cubic BaIr4Bi12 (Im-3) | r2SCAN+rVV10 | NN Ir–Bi separation 2.74 angstrom | NN Ba–Bi separation 3.66 angstrom
Mg4Pd3Cu (R-3m) | DFT (r2SCAN) | NN Mg–Pd separation 2.71 angstrom | NN Mg–Cu separation 2.73 angstrom
orthorhombic KCd(OCN)3 (Pnma) | DFT (r2SCAN) | NN C–O separation 1.18 angstrom | NN C–N separation 1.19 angstrom | NN Cd–N separation 2.25 angstrom | NN K–O separation 2.73 angstrom
tetragonal TiPd15Sn4 (P4/mmm) | DFT (r2SCAN) | nearest-neighbour Pd–Pd distance 2.73 angstrom | NN Ti–Pd separation 2.73 angstrom | NN Pd–Sn separation 2.81 angstrom
hexagonal RaSr3Mn4O12 (P-6m2) | r2SCAN+U | NN Mn–O separation 1.89 angstrom | NN Sr–O separation 2.73 angstrom | NN Ra–O separation 2.77 angstrom
tetragonal Mg4RhIn3 (P4/mmm) | DFT (r2SCAN) | NN Mg–Rh separation 2.68 angstrom | NN Mg–In separation 3.13 angstrom
Rb2Ba(SeO3)2 (R-3m) | r2SCAN+rVV10 | NN Se–O separation 1.70 angstrom | NN Ba–O separation 2.59 angstrom | NN Rb–O separation 3.11 angstrom
NaCr(SeO4)2 (C2/m) | DFT (r2SCAN) | NN Se–O separation 1.60 angstrom | NN Cr–O separation 1.95 angstrom | NN Na–O separation 2.40 angstrom
monoclinic YScMn2Ge2C (Cm) | DFT (r2SCAN) | NN Mn–C separation 1.88 angstrom | NN Mn–Ge separation 2.43 angstrom | NN Sc–C separation 2.44 angstrom | NN Y–C separation 2.56 angstrom
orthorhombic La2Ir5Ge3 (Ibam) | DFT (r2SCAN) | NN Ir–Ge separation 2.44 angstrom | NN La–Ir separation 3.17 angstrom
hexagonal LaZn3P3 (P6_3/m) | DFT (r2SCAN) | NN Zn–P separation 2.33 angstrom | NN La–P separation 3.03 angstrom
Hf2VTe4 (C2/m) | r2SCAN+rVV10 | NN V–Te separation 2.77 angstrom | NN Hf–Te separation 2.83 angstrom